Computed values

We ran LAK + Landauer transport on P at the Σ13 (510)[001] symmetric tilt grain boundary in bcc Mo (interstitial, 3.95 solute atoms per nm²) (remark: the same calculation in r2SCAN missed its lab check on pure metals' clean boundaries; may not be converged) and found that its excess specific resistance relative to the clean boundary is 0.331 fΩ m², its area-specific resistance is 0.956 fΩ m², its mean probability of electron backscattering at the interface is 53.3 % and its areal Landauer conductance is 0.5577 ×10¹⁵ S/m².

We ran DD-PBE0 on HSE06 geometries on nitrogen-site fluorine in gallium nitride (GaN) (charge +1, spin 1/2, about Cs symmetry, nucleus: Ga with 4 N at 1.94 to 1.95 Å, 3.13 Å from the atom with the most spin, mean of 2 alike) (remark: this charge is never the stable one; the isotropic part lacks core polarization) and found that its ⁶⁹Ga isotropic hyperfine coupling is 68.6 MHz and its anisotropic part (A∥ − a_iso)/2 of the ⁶⁹Ga hyperfine interaction is 2.98 MHz.

When an isolated pair of neutral Zn and Br atoms (lowest electronic state found, classical scattering by the repulsive part of the potential, Zn striking Br at rest, by laboratory energy) is calculated with scalar-relativistic r2SCAN (remark: not checked against measurements), the elastic stopping cross section at 182 eV is 341 eV Å², the elastic stopping cross section at 545 eV is 643 eV Å², the elastic stopping cross section at 1818 eV is 1210 eV Å² and the elastic stopping cross section at 5455 eV is 1870 eV Å².

When gallium-site technetium in beta-Ga2O3 (4-coordinate Ga site, mean Ga–O bond length 1.84 Å, spin-only moments 1 μB (charge +3) and 2 μB (charge +2), charge +2 in a higher-lying local minimum) is calculated with hybrid DFT (HSE06), the trap level Et − Ev (3+/2+) is 1.03 eV and the trap depth Ec − Et (3+/2+) is 3.17 eV.

When zinc-site arsenic in zinc indium gallium oxide (ZnInGaO4) in R3m (ordered model, q = +1) is calculated with DFT (r2SCAN), the d(As–O) for the 5th nearest O atom is 2.57 angstrom and the bond-stretching force constant k between As and its 5th closest O atom is 0.4 eV/Å².

We ran rev-vdW-DF2//r2SCAN+rVV10 on the reaction HCl(g) → HCl(surface, split or whole) on otherwise bare In2O3(111) slab in the bixbyite structure carrying 3.4 adsorbed HCl per nm² (lateral cell area of 1.78 nm²) (remark: not checked against measurements) and found that its mean energy of reaction for building up this coverage from zero is -1.78 eV and its ΔEr averaged over the coverage interval starting at 1.7 nm⁻² and ending at this coverage is -1.26 eV.

We ran DFT (r2SCAN) on a Zn atom (bonded to 3 O and 1 H; to 4 O without the defect; 1.82 Å from the defect) at an O vacancy holding one H (charge +1; as H on metal; the missing O was bonded to 1 In, 2 Ga and 1 Zn; nearest metals Ga at 1.8 Å, Zn at 1.9 Å, In at 2.6 Å, Ga at 2.9 Å and Ga at 3.3 Å) in amorphous mixed oxide of indium, gallium and zinc in the atomic proportions 1:3:6 (remark: such values missed their lab check; a learned potential made the glass; includes a lasting rearrangement of the glass) and found that its ⁶⁷Zn quadrupole coupling constant (C_Q) is 23.0 MHz and its EFG asymmetry parameter η is 0.36.

When a surface W atom (bonded to H and 10 W, and to C of the adsorbate; level with the adsorbate-free surface's top heavy atom; one of 2 alike) beside reacted ZnEt2 (split into C2H5Zn (on W) and C2H5 (on W)) on clean W(110) surface (areal coverage of 0.88 per square nanometer) is calculated with r2SCAN ΔSCF on r2SCAN+rVV10 geometries (remark: its lab check passed, but had no case like this; other products may be lower), the W 4f7/2 core-level binding energy relative to EF (calibrated against one experimental peak) is 31.23 eV, the XPS chemical shift of W 4f7/2 from the substrate component is -0.16 eV, the ΔBE_initial(W 4f7/2) vs. substrate peak is -0.04 eV and the final-state term of ΔEB(W 4f7/2) relative to the substrate peak is -0.12 eV.

We ran ωB97M-V/SMD//B3LYP-D4 on the second intermediate in the aqueous oxidation of the Si-As bond of Si(OH)3-AsH2 (a cluster model of arsenic-doped silicon) by H2O2 (3 further explicit waters, etchant at 1 mol/L, multistep oxidation; at this point: adduct) and found that its Si-As WBO (bond to leaving group) is 0.85, its IAO charge on the central Si atom is 1.58 e and its IAO-derived partial atomic charge on the As being displaced is -0.16 e.

When the gas-phase ion-pair formation e⁻ + ZrF3(NMe2) → ZrF2(NMe2)⁺ + F⁻ + e⁻ is calculated with B2GP-PLYP-D3(BJ)//ωB97X-D3(BJ) (remark: not checked against measurements), the thermochemical onset at 0 K is 9.94 eV.

When gaseous c-C2H4O (name: ethylene oxide) is calculated with CCSD(T)//ωB97X-D3(BJ) (remark: not checked against measurements; the ion is at best metastable), the AEA (anion rearranges) is -0.71 eV and the vertical detachment energy of the isomerized anion is 1.71 eV.

We ran scalar-relativistic r2SCAN on an isolated pair of neutral Al and La atoms (lowest electronic state found, spin-unrestricted) and found that its ⟨S**2⟩ at r = 2 Å is 0.00, its ⟨S**2⟩ at r = 2.2 Å is 0.00 and its ⟨S**2⟩ at r = 2.4 Å is 6.01.

When the reaction OH* + MeSO3H → O3SMe* + H2O (surface group's replacement) on hydroxylated monoclinic HfO2(-111) with 2.3 terminal and 2.3 bridging OH/nm² (1.31 nm² slab cell) is calculated with r2SCAN+rVV10 (remark: a more strongly bound state lies off this path), the ZPE correction to the adsorption energy of the unreacted adsorbed state is 0.03 eV.

When a lattice vacancy complexed with substitutional selenium in Si (spin magnetic moments of 1 and 2 μB in charge states +1 and 0, respectively) is calculated with DFT (r2SCAN) (remark: the spin is unsure; such energies were too low in their lab check), the vertical emission energy for radiative capture of an electron by the defect in charge state +1 is 0.25 eV, the vertical photoionization energy for electron emission from charge state 0 is 0.60 eV, the vertical optical emission energy, defect to valence band, charge 0 before capture is 0.17 eV and the Franck-Condon photoionization energy for hole release from charge +1 is 0.52 eV.

When the initial uptake of dicarbonyl(cyclopentadienyl)(ethyl)ruthenium with no inhibitor on bare W(110) surface relative to amorphous SiO2 with 4.1 OH nm⁻² (precursor gas at 10 Pa) is calculated with transition-state theory on rev-vdW-DF2//r2SCAN+rVV10 (no better than guessing on published processes) (remark: this method missed its lab check on sticking probabilities; first steps on ideal surfaces, not a film's selectivity; one patch of a glass that a learned potential made; the slab has a lower form; this approach missed its lab check on selectivity; uptake on SiO2 is rough; uptake on W(110) may be too high), the base-10 logarithm of the uptake rate on W(110) relative to SiO2 at 150 °C is 6.7, the base-10 logarithm of the uptake rate on W(110) relative to SiO2 at 250 °C is 6.4 and the base-10 logarithm of the uptake rate on W(110) relative to SiO2 at 350 °C is 6.2.

When SiHCl3 on the Si-terminated (111) surface of CoSi2 precovered with 9.0 Cl/nm² (simulation cell of 1.12 nm² in the surface plane) is calculated with optB88-vdW//rev-vdW-DF2 (remark: the same calculation in rev-vdW-DF2 missed its lab check on clean surfaces; the surface itself rearranges; may include a further rebuilding of the surface), the adsorption energy, with more negative values meaning stronger binding is -0.43 eV and the change in E_ads with respect to the pristine surface (positive = less strongly bound) is 0.07 eV.

When an O vacancy with added N near the interface of orthorhombic Hf0.5Zr0.5O2(100) on amorphous SiO2 (in orthorhombic Hf0.5Zr0.5O2, 0.3 Å from interface 1) is calculated with DFT (r2SCAN) (remark: one site in one model; includes a wider rearrangement of the stack; not checked against measurements), the energy released on binding a free N atom, with the defect in charge state +2 both before and after is 1.76 eV, the energy released on binding a free N atom, with the defect in charge state +1 both before and after is 4.19 eV and the binding energy (positive if bound) relative to a free N atom (Fermi level at the VBM of orthorhombic Hf0.5Zr0.5O2) is 3.31 eV.

We ran ωB97X-D3(BJ) on the reactant complex of the gas-phase reaction Si(CH3)3(N(CH3)2) + cyclo[OSiH2OSiH2OSiH2] → Si(CH3)3(OSiH2OSiH2OSiH2N(CH3)2) (singlet; second reactant: a molecular model of a siloxane ring of three Si; surface modeled: silica) and found that its ΔS with respect to the free reactants at 298 K and 1 bar is -176.7 J/(mol K) and its sum of Hirshfeld atomic charges Σq over the fragment from reactant 1 is 0.18 e.

When a vacuum-separated ZrO2 (001) slab containing 2 cation planes and constructed from the nonpolar orthorhombic structure (space group Pbcn) (Miller indices referred to a 5.0 × 5.6 × 5.2 Å cell, clean surface) is calculated with PBEsol on r2SCAN+rVV10 geometries (remark: not checked against measurements), the bulk energy difference ΔE, parent phase minus monoclinic (P21/c) phase is 159.5 meV per cation.

We ran r2SCAN+rVV10 on polar orthorhombic (Pca21) Hf0.5Zr0.5O2 with Ba on 3.12% of the cation sites and compensating vacancies on 1.56% of the O sites ((111) film at +2% biaxial strain, one quasi-random Zr16Hf15BaO63 cell, single domain, axis 1 the long one and 3 along the polarization as counted from fluorite) (remark: not checked against measurements) and found that its elastic constant C44 is 82 GPa, its elastic constant C55 is 68 GPa and its elastic constant C66 is 103 GPa.

We ran rev-vdW-DF2 on cyclo[CH(SiH2)CHCHCHCH]* + * → cyclo[CH(SiH)CHCHCHCH]* + H* on CoSi(100) (Co/Si-terminated) (remark: this method missed its lab check; the top lies below the separated reactants or products) and found that its activation barrier relative to the adsorbed reactant is 0.28 eV.

We ran DFT (r2SCAN) on SiC in F-43m (under (111)[1-10] shear, all other stress components relaxed) and found that its bond distance r_Si–C (bond with the largest elongation, shear strain 0%) is 1.886 angstrom, its bond distance r_Si–C (bond with the largest elongation, shear strain 1.4%) is 1.886 angstrom, its bond distance r_Si–C (bond with the largest elongation, shear strain 3.5%) is 1.887 angstrom, its bond distance r_Si–C (bond with the largest elongation, shear strain 7%) is 1.890 angstrom, its bond distance r_Si–C (bond with the largest elongation, shear strain 10.5%) is 1.896 angstrom and its bond distance r_Si–C (bond with the largest elongation, shear strain 14%) is 1.903 angstrom.

When Ta in Im-3m (in uniaxial strain normal to (111), lateral lattice held) is calculated with DFT (r2SCAN) (remark: past the first instability in r2SCAN), the minimum acoustic wave modulus ρv_min² (27% strain in tension) is 12.3 GPa, the minimum acoustic wave modulus ρv_min² (30% strain in tension) is 9.5 GPa and the minimum acoustic wave modulus ρv_min² (33% strain in tension) is 6.3 GPa.

We ran r2SCAN+rVV10 with HSE06 band edges on tin-site palladium in romarchite (SnO) (dopant-favourable growth limit, (Δμ_Pd, Δμ_Sn) = (-1.1, 0) eV with respect to the elements) (remark: an unsure finite-size correction; not checked against measurements) and found that its formation energy at the VBM for charge state -2 is 3.62 eV and its formation energy at the VBM for charge state -3 is 4.82 eV.